compound & space group & system & functional & remark & result \\
\hline
Mg3Rh2Y3Zn & #189 & - & r2SCAN & - & average volume per atom 21.1 Å3/atom \\
ScSe2Y & #166 & Cl atom occupying a Se lattice site, 1 of 14 replaced & HSE06 & doubtful & substitution energy E_sub 1.26 eV \\
BV & #62 & - & r2SCAN & - & average DOS within approximately ±0.2 eV of the Fermi level 0.261 states/eV per atom \\
VCu2 & - & (101) film, about 10 Å thick ({331} on the underlying cubic axes) & HSE06 & - & calculated energy band gap 0.00 eV \\
CdS2TeZn2 (11-20) surface & #156 & d_slab = 4.1 Å & PBEsol & - & specific surface energy 0.28 J/m² \\
Br2Cd & - & 2D sheet & SG4 & - & electron affinity (EA) 3.67 eV \\
HgMg2S4Zn (11-20) surface & #156 & d_slab = 8.0 Å & PBEsol & - & electron affinity (EA) 4.03 eV \\
double perovskite CoNbO6Sr2 & #225 & La atom occupying a Sr lattice site, 1 of 8 replaced & BLYP & - & cell spin magnetic moment 1 μB; max. atomic spin moment ms 0.258 μB \\